Calculated properties

formula  space group  method  result
C₇H₁₃N₃O₅  P2₁  r2SCAN+rVV10  average atomic basin volume of carbon from Bader analysis 6.4 Å3; average atomic basin volume of hydrogen from Bader analysis 5.0 Å3; average atomic basin volume of oxygen from Bader analysis 14.0 Å3; average atomic basin volume of nitrogen from Bader analysis 14.6 Å3
BaPtSi₄  C2/m  r2SCAN  average atomic basin volume of barium from Bader analysis 23.5 Å3; average atomic basin volume of platinum from Bader analysis 26.2 Å3; average atomic basin volume of silicon from Bader analysis 17.9 Å3
CaHf(BO₃)₂  R3̄  r2SCAN  average atomic basin volume of calcium from Bader analysis 12.0 Å3; average atomic basin volume of hafnium from Bader analysis 9.9 Å3; average atomic basin volume of boron from Bader analysis 1.5 Å3; average atomic basin volume of oxygen from Bader analysis 14.6 Å3
FeIr₂  Cm  r2SCAN  average atomic basin volume of iron from Bader analysis 10.0 Å3; average atomic basin volume of iridium from Bader analysis 15.5 Å3
AgCu₆VMo₅O₂₄  P1  r2SCAN+U  average atomic basin volume of silver from Bader analysis 19.8 Å3; average atomic basin volume of copper from Bader analysis 9.7 Å3; average atomic basin volume of vanadium from Bader analysis 7.5 Å3; average atomic basin volume of molybdenum from Bader analysis 10.9 Å3; average atomic basin volume of oxygen from Bader analysis 15.4 Å3
CsMoBr6  C2/c  r2SCAN+U+rVV10  average atomic basin volume of cesium from Bader analysis 36.0 Å3; average atomic basin volume of molybdenum from Bader analysis 13.0 Å3; average atomic basin volume of bromine from Bader analysis 34.0 Å3
Mg₄Pt₁₅Al  P4/mmm  r2SCAN  average atomic basin volume of magnesium from Bader analysis 4.9 Å3; average atomic basin volume of platinum from Bader analysis 18.4 Å3; average atomic basin volume of aluminum from Bader analysis 5.1 Å3
C₃₆H₂₈CuN₂O₂  P1̄  r2SCAN+rVV10  average atomic basin volume of nitrogen from Bader analysis 12.8 Å3; average atomic basin volume of hydrogen from Bader analysis 6.8 Å3; average atomic basin volume of copper from Bader analysis 12.5 Å3; average atomic basin volume of carbon from Bader analysis 10.6 Å3; average atomic basin volume of oxygen from Bader analysis 14.4 Å3
Sr₂NbVO₆  I4/m  r2SCAN+U  average atomic basin volume of strontium from Bader analysis 15.7 Å3; average atomic basin volume of niobium from Bader analysis 8.7 Å3; average atomic basin volume of vanadium from Bader analysis 7.6 Å3; average atomic basin volume of oxygen from Bader analysis 12.7 Å3
V₄Mo₅Cr  P4/mmm  r2SCAN  average atomic basin volume of vanadium from Bader analysis 10.7 Å3; average atomic basin volume of molybdenum from Bader analysis 17.4 Å3; average atomic basin volume of chromium from Bader analysis 11.6 Å3
DyWB₄  Pbam  r2SCAN  average atomic basin volume of dysprosium from Bader analysis 13.7 Å3; average atomic basin volume of tungsten from Bader analysis 13.7 Å3; average atomic basin volume of boron from Bader analysis 9.0 Å3
SrScIn  P6₃/mmc  r2SCAN  average atomic basin volume of strontium from Bader analysis 21.2 Å3; average atomic basin volume of scandium from Bader analysis 18.4 Å3; average atomic basin volume of indium from Bader analysis 50.5 Å3
LaCu₆Zn₆  Immm  r2SCAN  average atomic basin volume of lanthanum from Bader analysis 20.5 Å3; average atomic basin volume of copper from Bader analysis 13.7 Å3; average atomic basin volume of zinc from Bader analysis 14.3 Å3
C10H24CoN2O16S2  P-1  r2SCAN+U+rVV10  average atomic basin volume of nitrogen from Bader analysis 14.0 Å3; average atomic basin volume of hydrogen from Bader analysis 2.8 Å3; average atomic basin volume of cobalt from Bader analysis 9.2 Å3; average atomic basin volume of carbon from Bader analysis 9.8 Å3; average atomic basin volume of oxygen from Bader analysis 16.8 Å3; average atomic basin volume of sulfur from Bader analysis 5.0 Å3
NiCo₃Te₈  R3̄m  r2SCAN+rVV10  average atomic basin volume of nickel from Bader analysis 12.3 Å3; average atomic basin volume of cobalt from Bader analysis 11.9 Å3; average atomic basin volume of tellurium from Bader analysis 29.4 Å3
CaPdPtAl₅  Imm2  r2SCAN  average atomic basin volume of calcium from Bader analysis 14.4 Å3; average atomic basin volume of palladium from Bader analysis 34.9 Å3; average atomic basin volume of platinum from Bader analysis 38.8 Å3; average atomic basin volume of aluminum from Bader analysis 11.5 Å3